Computed values

With transition-state theory on rev-vdW-DF2//r²SCAN+rVV10, we obtain for the reaction ZrCp(NMe2)3 → Zr(C5H5)(NMe2)2* + NMe2* (ZrCp(NMe2)3 = (cyclopentadienyl)tris(dimethylamido)zirconium) at a full inhibitor layer of butanethiol (bound by BuSH → C4H9S* + ½ H2; 5.6 per nm²) on bare TiN(100) (1.78 nm² cell, gas at 10 Pa) (remark: not checked against measurements; a surface atom is drawn up, over an unknown barrier; from a constrained structure, not a true saddle; its electronic state is in doubt; the final products' energy is unknown; the inhibitors move aside, over an unknown barrier; the reference layer relaxed to a lower form; with estimated vibrations) a log10 of the net rate per site in s⁻¹, ignoring competing reactions (150 °C) of -79.2, a log10 of the net rate per site in s⁻¹, ignoring competing reactions (250 °C) of -65.4 and a log10 of the net rate per site in s⁻¹, ignoring competing reactions (350 °C) of -56.0. With transition-state theory on r²SCAN+rVV10, we obtain for the reaction [C4H9S]* + Cu(hfac)2 → hfac* + [C4H9S]Cu(hfac)* (Cu(hfac)2 = bis(hexafluoroacetylacetonato)copper) at a full inhibitor layer of butanethiol (bound by BuSH → C4H9S* + ½ H2; 6.1 per nm²) on bare Cu(111) (1.48 nm² cell, gas at 10 Pa) (remark: not checked against measurements; a higher saddle may lie on the way; a product has no bond to the surface, and might desorb; a surface atom is drawn up, over an unknown barrier; an inhibitor lifts off the surface, over an unknown barrier; from a constrained structure, not a true saddle; includes a rearrangement of the surface; the product can fall back, so it assumes a further step that takes 1 s; the top may be a constrained point on the way into the layer; with estimated vibrations) a log10 of the net rate per site in s⁻¹, ignoring competing reactions (150 °C) of -24.2, a log10 of the net rate per site in s⁻¹, ignoring competing reactions (250 °C) of -21.5 and a log10 of the net rate per site in s⁻¹, ignoring competing reactions (350 °C) of -20.3. Calculations on the reaction [C8H17O3P]H* + Hf(NMe2)4 → [C8H17O3P]Hf(NMe2)3* + HNMe2 (Hf(NMe2)4 = tetrakis(dimethylamido)hafnium) at a full inhibitor layer of octylphosphonic acid (bound by OctPO3H2 + OH* → PC8H18O3* + H2O; 4.1 per nm²) on a-SiO$_2$ with an OH site density of 4.1 sites/nm² (1.45 nm² cell, gas at 10 Pa) with transition-state theory on optB88-vdW//r²SCAN+rVV10 (remark: not checked against measurements; a product has no bond to the surface, and might desorb; one patch of a glass that a learned potential made; other bonds change too; the slab has a lower form; with estimated vibrations) yield a log10 of the net rate per site in s⁻¹, ignoring competing reactions (150 °C) of -16.0, a log10 of the net rate per site in s⁻¹, ignoring competing reactions (250 °C) of -14.0 and a log10 of the net rate per site in s⁻¹, ignoring competing reactions (350 °C) of -12.6. Calculations on the reaction O-[C3H9Si]* + GaCl3 → O-GaCl2* + [C3H9Si]Cl at a full inhibitor layer of (dimethylamino)trimethylsilane (bound by SiMe3(NMe2) + H* → SiC3H9* + C2H7N; 2.5 per nm²) on amorphous HfO2 with 6.7 OH per nm² (1.19 nm² cell, gas at 10 Pa) with transition-state theory on rev-vdW-DF2//r²SCAN+rVV10 (remark: not checked against measurements; one patch of a glass that a learned potential made; with estimated vibrations) yield a log10 of the net rate per site in s⁻¹, ignoring competing reactions (150 °C) of -8.8, a log10 of the net rate per site in s⁻¹, ignoring competing reactions (250 °C) of -4.7 and a log10 of the net rate per site in s⁻¹, ignoring competing reactions (350 °C) of -3.7.